First-principles data

## BiAsO3 in P21/m
HSE06 results
calculated band gap: 2.56 eV

## K2LiCdBr5 in Cmc21
HSE06 results
calculated band gap: 4.20 eV

## Ti4VSe8 in C2/m
HSE06 results
calculated band gap: 0.08 eV

## Y2Co15Cu2 in R-3m
r2SCAN results
calculated band gap: 0.00 eV

## Rb2U2VS6 in C2/m
HSE06 results
calculated band gap: 1.73 eV

## Ba6AuAs2 in C2/m
r2SCAN+rVV10 results
calculated band gap: 0.00 eV

## BaMnIrO6 in P312
HSE06 results
calculated band gap: 1.71 eV

## Ba3Pa2As2O5 in I4/mmm
HSE06 results
calculated band gap: 1.54 eV

## CsCdPdF6 in Imma
HSE06 results
calculated band gap: 2.36 eV

## GaBO3 in Pnma
HSE06 results
calculated band gap: 5.80 eV

## Y4MgPt in F-43m
r2SCAN results
calculated band gap: 0.00 eV

## Tl2BiScTe4 in P2/m
HSE06 results
calculated band gap: 0.54 eV

## IrZnGe in P4/nmm
r2SCAN results
calculated band gap: 0.00 eV

## CrGe2Br6 in C2/m
r2SCAN+U+rVV10 results
calculated band gap: 1.06 eV

## Ba5PtAs2O in Cmc21
HSE06 results
calculated band gap: 1.27 eV

## C9H14O2 in P21
HSE06 results
calculated band gap: 5.25 eV